Task: estimate the DFT (PBEsol) result for Au3 Pt2 Sr1 [P6/mmm, hexagonal].
Answer: c33 256.4 GPa, c44 57.81 GPa, Drude plasma energy ħω_p averaged over directions 4.906 eV, bare in-plane plasma frequency ω_p,ab 4.599 eV, c-axis Drude plasma frequency 5.468 eV and orientation-averaged ρλ product 13.70 10⁻¹⁶ Ω m²

Task: estimate the GW (G0W0 from PBEsol) result for Ag1 Au2 F6 Na3 [C2/m, monoclinic].
Answer: theoretical energy gap 3.47 eV